Computed values

According to r2SCAN, the point defect Ga<sub>Ge</sub> in rhombohedral Ti<sub>2</sub>GeN (No. 166) (1 in 7) has a substitution energy of -0.26 eV.
At the HSE06 level, the point defect Cu<sub>Ni</sub> (11-fold site) in hexagonal CaNi<sub>6</sub>As<sub>4</sub> (No. 187) (1 in 18) shows a substitution energy of 0.56 eV.
According to rev-vdW-DF2, W substituting for Ta in D022 TaAl3 (I4/mmm) (1 in 9) (remark: doubtful: it includes the strain energy of another functional's geometry) has a substitution energy of 0.85 eV.
According to r2SCAN+rVV10, Ga substituting for Co in hcp Co (P63/mmc) (1 in 36) has a substitution energy of -0.16 eV.
At the r2SCAN+SOC level, the point defect Al<sub>Ga</sub> in hexagonal Mg<sub>2</sub>RhGa (No. 194) (1 in 8) (remark: doubtful: it includes the strain energy of another functional's geometry) shows a substitution energy of -0.09 eV.
According to LDA, the point defect Ru<sub>Os</sub> in orthorhombic PuOsB<sub>4</sub> (No. 65) (1 in 4) (remark: not the ground state; doubtful: it includes the strain energy of another functional's geometry) has a substitution energy of -0.27 eV.
According to r2SCAN+rVV10, the point defect Mo<sub>W</sub> in cubic V<sub>6</sub>WGe (No. 200) (1 in 4) has a substitution energy of -0.02 eV.
According to SCAN+rVV10, the point defect Ga<sub>Sn</sub> (next to 3 S and 3 Te) in trigonal Pb<sub>4</sub>Sn<sub>2</sub>S<sub>3</sub>Te<sub>3</sub> (No. 156) (1 in 6) (remark: doubtful: it includes the strain energy of another functional's geometry) has a substitution energy of 0.52 eV.
At the HSE06 level, the point defect N<sub>S</sub> (site 1 of 3) in a sheet of TaWS<sub>3</sub>Se (1 in 18) (remark: doubtful: it includes the strain energy of another functional's geometry) shows a substitution energy of 1.91 eV.
According to HSE06, the point defect Ni<sub>Pb</sub> in clausthalite (PbSe) (1 in 16) has a substitution energy of 0.80 eV.
At the PBEsol level, the point defect Al<sub>Ge</sub> (site 5 of 5) in monoclinic Sn<sub>3</sub>Ge<sub>5</sub>Si<sub>4</sub> (No. 8) (1 in 15) (remark: doubtful) shows a substitution energy of 0.22 eV.
According to r2SCAN+D4, the point defect Be<sub>Li</sub> (site 2 of 2) in hexagonal LiO (1 in 16) has a substitution energy of -1.15 eV.
According to r2SCAN, the point defect Nb<sub>Pt</sub> in cubic PtN<sub>2</sub> (No. 205) (1 in 8) has a substitution energy of -0.60 eV.
At the HSE06 level, the point defect Zn<sub>Mg</sub> in orthorhombic Li<sub>2</sub>MgCl<sub>4</sub> (No. 65) (1 in 4) (remark: doubtful: it includes the strain energy of another functional's geometry) shows a substitution energy of 2.30 eV.
At the PBEsol level, the point defect Hg<sub>Cd</sub> in wurtzite-stannite Cu<sub>2</sub>CdGeS<sub>4</sub> (1 in 4) shows a substitution energy of 0.86 eV.
According to HSE06, the point defect Pb<sub>Na</sub> in cubic NaAg<sub>3</sub>ZrSe<sub>4</sub> (No. 215) (1 in 4) (remark: doubtful: it includes the strain energy of another functional's geometry) has a substitution energy of 3.28 eV.
At the GAM level, the point defect Ge<sub>As</sub> (site 1 of 3) in monoclinic In<sub>2</sub>Ga<sub>3</sub>As<sub>3</sub>Sb<sub>2</sub> (No. 8) (1 in 9) (remark: doubtful) shows a substitution energy of 0.85 eV.
According to r2SCAN+D3(BJ)-ATM, the point defect H<sub>O</sub> in cubic Sc<sub>2</sub>O<sub>3</sub> (No. 206) (1 in 24) has a substitution energy of 6.26 eV.
At the PET-OMat-S (machine-learned potential) level, substitutional vanadium on the Nb site (site 3 of 3) in monoclinic HfNb<sub>3</sub>CN<sub>2</sub> (No. 5) (1 in 15) shows a substitution energy of 0.37 eV.
At the SG4 level, the point defect Cd<sub>Ga</sub> in tetragonal LaYPd<sub>5</sub>Ga<sub>2</sub> (No. 123) (1 in 8) (remark: doubtful: it includes the strain energy of another functional's geometry) shows a substitution energy of 1.48 eV.
According to MS1, the point defect Li<sub>Zr</sub> in scheelite ZrGeO<sub>4</sub> (1 in 8) (remark: doubtful: it includes the strain energy of another functional's geometry) has a substitution energy of 11.96 eV.
At the r2SCAN level, the point defect Sn<sub>Mg</sub> (site 2 of 3) in orthorhombic Mg<sub>5</sub>Sb (No. 65) (1 in 30) shows a substitution energy of -0.12 eV.
At the MACE-MPA-0 (machine-learned potential) level, the point defect S<sub>Se</sub> in orthorhombic CsHg<sub>2</sub>InSe<sub>4</sub> (No. 23) (1 in 16) shows a substitution energy of 0.06 eV.
According to vdW-DF-cx, Sn substituting for V (site 6 of 6) in MgV2O4 (P3m1) (1 in 12) (remark: doubtful: it includes the strain energy of another functional's geometry) has a substitution energy of 2.19 eV.